| Compound | Symmetry | System | Functional | Remark | Result |
|---|---|---|---|---|---|
| Ge1 S1 Se5 Sn2 | Cm | - | PET-MAD-S 1.6+D3(BJ) (machine-learned potential) | - | bulk modulus 38 GPa |
| Bi1 O5 Rb1 Sr2 | Immm | S_O (6-fold site), on 1 of 20 sublattice sites | r2SCAN meta-GGA | - | substitution energy E_sub 3.9 eV |
| chalcopyrite AgGaSe2 | I-42d | Te_Ga, with 10% tellurium | r2SCAN meta-GGA | - | net magnetic moment of the simulation cell (spin only) 1 Bohr magnetons; highest spin magnetic moment among all atomic sites 0.285 Bohr magnetons |
| Au1 Mo1 Zr2(110) surface | P4/mmm | 7.2 Å thin film | SCAN+rVV10 | doubtful: it includes the strain energy of another functional's geometry | surface energy γ 2.1 J/m2 |
| Au4 Sn3 | I-43d | Bi_Sn, on 1 of 12 sublattice sites | HSE12 | - | electronic DOS in a window of about ±0.4 eV centered on the Fermi energy 0.300 states/eV per atom |
| Te4 Ti3(110) surface | C2/m | 3.6 Å thin film | HSE06 hybrid DFT | doubtful | computed band-gap energy 0.4 eV |
| Cu3 In2 Pd1 Zr2 | P-4m2 | - | vdW-DF2 | - | electronic DOS in a window of about ±0.4 eV centered on the Fermi energy 0.301 states/eV per atom |
| Cu1 F6 Pt1 | R-3 | - | SevenNet-l3i5 (machine-learned potential) | - | formation energy per atom -1.4 eV/atom |